Simulation summary

At the HSE06-D3(BJ)//r2SCAN+rVV10 level, the etch step (*Si)SiCl3 + *Ge-Cl → *Si-*Ge + SiCl4(g), where the two that stay were already bonded before the step (SiCl4 leaving, with a neighbour's Cl; once the site has reacted with 2 Cl2) on Si0.5Ge0.5(100)-(2×1), with one Cl on each dimer atom (at the Si that starts bonded to Cl at 2.05, Cl at 2.05, Cl at 2.06 and Si at 2.46 Å, whose 2.46 Å bond breaks, 1.22 nm² cell) (remark: includes the strain of a crowded layer; its k-points omit Γ, so the gap may be too wide; one random arrangement of the alloy) shows a computed pre-reaction bandgap of the thin slab with surface states of 2.05 eV, a position of the slab's highest filled level prior to reaction, with the vacuum level set to zero of -6.64 eV and a pre-reaction lowest unoccupied energy level of the slab with respect to vacuum of -4.60 eV.
According to r2SCAN+rVV10, the reaction CH4(g) + H* → CH3* + H2(g) (exchange with a surface group; the two bonds swap partners) at a surface C atom on hydrogen-terminated 4H-SiC(000-1) surface (0.98 nm² cell) (remark: its k-points omit Γ, so the gap may be too wide) has a computed pre-reaction bandgap of the thin slab with surface states included of 3.24 eV.
According to HSE06-D3(BJ)//r2SCAN+rVV10, the reaction Si(OEt)4 → Si(OEt)3* + OEt* (dissociative adsorption) on bare p(2×2)-reconstructed Si(100) with tilted dimers (1.18 nm² cell) (remark: its k-points omit Γ, so the gap may be too wide) has a computed pre-reaction bandgap of the thin slab with surface states included of 0.80 eV, an ε_HOMO of the starting slab relative to the vacuum level of -5.50 eV, a lowest unoccupied energy level of the starting slab with respect to vacuum of -4.70 eV, a computed thin-slab band gap with surface states for the activated complex of 1.00 eV and a computed thin-slab band gap including surface states with the products adsorbed of 1.01 eV.
At the HSE06-D3(BJ)//r2SCAN+rVV10 level, the reaction O-H* + InEt3 → O-InEt2* + C2H6 (first ligand exchange) on amorphous InGaZnO4 with a surface OH density of 6.9 nm⁻² (1.16 nm² cell) (remark: one patch of a glass that a learned potential made) shows a computed pre-reaction bandgap of the thin slab with surface states included of 3.01 eV, an ε_HOMO of the starting slab relative to the vacuum level of -6.69 eV, a lowest unoccupied energy level of the starting slab with respect to vacuum of -3.68 eV, a computed thin-slab band gap with surface states for the activated complex of 2.62 eV, a computed band gap of the thin slab after the reaction step (surface states included, any gas-phase product removed) of 2.72 eV and a vacuum-aligned highest occupied eigenvalue of the slab in the final state without any gas-phase product of -6.25 eV.